Computed values

Task: estimate the HSE06 on r²SCAN geometries result for a Zn atom (bonded to 4 O; 3.66 Å from the defect) at interstitial H (charge -1; as H on metal; nearest metals Zn at 1.6 Å, Ga at 1.7 Å, Zn at 3.0 Å, Zn at 3.2 Å and Ga at 3.3 Å) in amorphous InGaZnO4 (remark: such values missed their lab check; a learned potential made the glass; usually not the lowest form at this charge).
Answer: ⁶⁷Zn quadrupole coupling constant (C_Q) -29.1 MHz